First-principles data

Q: What does DFT (r2SCAN) give for tetragonal intermetallic Ti3Au4 (#139)?
A: The D_calc is 13.12 g/cm³, the energy relative to competing phases is 8 meV/atom, the atomisation energy per atom is 4.41 eV/atom and the total DOS at the Fermi energy is 0.48 per eV per atom.

Q: What does DFT (r2SCAN) give for monoclinic intermetallic Li4Ba3Sn8 (#12)?
A: The D_calc is 5.39 g/cm³, the energy relative to competing phases is -6 meV/atom, the atomisation energy per atom is 3.16 eV/atom and the total DOS at the Fermi energy is 0.14 per eV per atom.

Task: estimate the r²SCAN+rVV10 result for CaGe3Se4 (R3m).
Answer: D_calc 4.93 g/cm³, energy relative to competing phases 53 meV/atom and atomisation energy per atom 3.86 eV/atom

Q: What does r²SCAN+U give for monoclinic calcium titanium oxide Ca2Ti3O8 (#12)?
A: The D_calc is 3.64 g/cm³ and the energy relative to competing phases is 6 meV/atom.

Q: What does r²SCAN+U give for gamma-NaFeO2?
A: The D_calc is 3.31 g/cm³ and the energy relative to competing phases is 10 meV/atom.
As measured, NaFeO2 (phase not stated) has a density of 4.05 g/cm³.

Q: What does DFT (r2SCAN) give for hexagonal calcium gold silicide Ca2Au6Si3 (#189)?
A: The D_calc is 10.32 g/cm³, the energy relative to competing phases is -9 meV/atom, the atomisation energy per atom is 4.02 eV/atom and the total DOS at the Fermi energy is 0.44 per eV per atom.

Q: What does DFT (r2SCAN) give for monoclinic copper germanide Cu7Ge3 (#12)?
A: The D_calc is 8.62 g/cm³, the energy relative to competing phases is 87 meV/atom, the atomisation energy per atom is 3.80 eV/atom and the total DOS at the Fermi energy is 0.29 per eV per atom.

Q: What does DFT (r2SCAN) give for KTaF6 (P42/mcm)?
A: The D_calc is 4.14 g/cm³, the energy relative to competing phases is -42 meV/atom and the atomisation energy per atom is 5.27 eV/atom.

Task: estimate the r²SCAN+D4 result for rhombohedral Zr5As2Te4 (#166).
Answer: D_calc 6.86 g/cm³, energy relative to competing phases 14 meV/atom and total DOS at the Fermi energy 0.28 per eV per atom

Task: estimate the r²SCAN+rVV10 result for cubic ordered In0.75Al0.25Sb (#215).
Answer: D_calc 5.37 g/cm³, energy relative to competing phases 6 meV/atom and atomisation energy per atom 3.06 eV/atom

Task: estimate the DFT (r2SCAN) result for tetragonal Zn2SiS4 (#121).
Answer: D_calc 3.29 g/cm³, energy relative to competing phases 5 meV/atom and atomisation energy per atom 3.66 eV/atom

Q: What does DFT (r2SCAN) give for tetragonal potassium vanadium fluoride K2VF5 (#123)?
A: The D_calc is 2.69 g/cm³ and the energy relative to competing phases is 16 meV/atom.

Task: estimate the DFT (r2SCAN) result for monoclinic intermetallic Ca2Al3Sn (#8).
Answer: D_calc 3.26 g/cm³, energy relative to competing phases 62 meV/atom, atomisation energy per atom 3.40 eV/atom and total DOS at the Fermi energy 0.48 per eV per atom

Q: What does r²SCAN+rVV10 give for hexagonal intermetallic LaPtSn (#189)?
A: The D_calc is 10.63 g/cm³, the energy relative to competing phases is -77 meV/atom, the atomisation energy per atom is 5.78 eV/atom and the total DOS at the Fermi energy is 0.26 per eV per atom.

Q: What does r²SCAN+rVV10 give for monoclinic barium vanadium sulfide Ba2VS4 (#11)?
A: The D_calc is 3.98 g/cm³, the energy relative to competing phases is 17 meV/atom and the atomisation energy per atom is 4.99 eV/atom.

Task: estimate the optB86b-vdW result for La5Se7 (C2/m).
Answer: D_calc 5.80 g/cm³, energy relative to competing phases 51 meV/atom and total DOS at the Fermi energy 0.17 per eV per atom

Q: What does vdW-DF3-opt2 give for tetragonal intermetallic Ba2Zn (#139)?
A: The D_calc is 4.59 g/cm³, the energy relative to competing phases is -11 meV/atom and the total DOS at the Fermi energy is 1.16 per eV per atom.

Q: What does r²SCAN+rVV10 give for tetragonal strontium lanthanum telluride SrLa4Te5 (#87)?
A: The D_calc is 6.23 g/cm³, the energy relative to competing phases is 23 meV/atom, the atomisation energy per atom is 5.00 eV/atom and the total DOS at the Fermi energy is 0.55 per eV per atom.

Task: estimate the r²SCAN+rVV10 result for CaVOS2 (C2/m).
Answer: D_calc 3.55 g/cm³, energy relative to competing phases 67 meV/atom, atomisation energy per atom 5.29 eV/atom and total DOS at the Fermi energy 0.16 per eV per atom

Q: What does DFT (r2SCAN) give for cubic platinum scandium oxide Pt2Sc2O7 (#227)?
A: The D_calc is 8.20 g/cm³, the energy relative to competing phases is -57 meV/atom and the atomisation energy per atom is 5.72 eV/atom.

Q: What does r²SCAN+rVV10 give for orthorhombic Rb2SiAs2 (#72)?
A: The D_calc is 3.66 g/cm³, the energy relative to competing phases is -93 meV/atom and the atomisation energy per atom is 3.10 eV/atom.

Q: What does DFT (r2SCAN) give for monoclinic LaCO (#12)?
A: The D_calc is 5.34 g/cm³, the energy relative to competing phases is 34 meV/atom and the atomisation energy per atom is 6.92 eV/atom.

Q: What does DFT (r2SCAN) give for orthorhombic indium niobium oxide InNb3O9 (#26)?
A: The D_calc is 5.36 g/cm³, the energy relative to competing phases is 69 meV/atom and the atomisation energy per atom is 6.28 eV/atom.

Task: estimate the DFT (r2SCAN) result for tetragonal intermetallic ReNi (#123).
Answer: D_calc 16.17 g/cm³, energy relative to competing phases 176 meV/atom, atomisation energy per atom 6.00 eV/atom and total DOS at the Fermi energy 1.10 per eV per atom

Q: What does DFT (r2SCAN) give for rhombohedral Zn2InSbO6 (#146)?
A: The D_calc is 6.79 g/cm³, the energy relative to competing phases is 13 meV/atom and the atomisation energy per atom is 4.17 eV/atom.

Q: What does DFT (r2SCAN) give for orthorhombic intermetallic Sc3RhZn2 (#65)?
A: The D_calc is 5.72 g/cm³, the energy relative to competing phases is 11 meV/atom and the total DOS at the Fermi energy is 0.58 per eV per atom.

Task: estimate the r²SCAN+rVV10 result for Cd3BeSe4 (P-43m).
Answer: D_calc 5.47 g/cm³, energy relative to competing phases 37 meV/atom and atomisation energy per atom 3.07 eV/atom

Q: What does r²SCAN+rVV10 give for cubic ordered Hg0.75Cd0.25Te (#215)?
A: The D_calc is 7.32 g/cm³, the energy relative to competing phases is 4 meV/atom, the atomisation energy per atom is 1.94 eV/atom and the total DOS at the Fermi energy is 0.00 per eV per atom.

Q: What does DFT (r2SCAN) give for cubic intermetallic Co2NbSn (#225)?
A: The D_calc is 9.36 g/cm³, the energy relative to competing phases is 95 meV/atom, the atomisation energy per atom is 4.92 eV/atom and the total DOS at the Fermi energy is 0.35 per eV per atom.
Experimentally, it has a density of 9.43 g/cm³ (AlCu2Mn type, X-ray density).

Q: What does r²SCAN+U give for beta-ZnMoO4?
A: The D_calc is 5.72 g/cm³ and the energy relative to competing phases is -29 meV/atom.
When ZnMoO4 (P-1) is measured, the density is 4.34 g/cm³.

Q: What does r²SCAN+rVV10 give for tetragonal NdSbTe (#129)?
A: The D_calc is 7.34 g/cm³, the energy relative to competing phases is -109 meV/atom and the total DOS at the Fermi energy is 0.19 per eV per atom.

Q: What does DFT (r2SCAN) give for orthorhombic potassium aluminum antimonide KAlSb4 (#62)?
A: The D_calc is 4.53 g/cm³, the energy relative to competing phases is -32 meV/atom and the atomisation energy per atom is 2.76 eV/atom.